Crystal  Space group  Theory  Density ρ [g/cm3]  Mean nearest-neighbour distance [Å]  Unit-cell parameter a [Å]  Length of lattice vector c [Å]  Mean distance between the niobium site and the 14 closest atoms [Å]
Nb$_4$Mn$_2$Ir$_4$NiPtAl$_4$  #121  r²SCAN  11.54  2.639  5.813  13.73  2.852